Computed values

Within PBE+D3(BJ), As₂SSeI₂ in Pmn2₁ is found to have a volume of 27.2 Å³ per atom.
In4N2SbAs in Pmm2 (2 + 2 superlattice) was studied in MACE-MPA-0 (machine-learned potential), where its volume equals 23.0 Å³ per atom.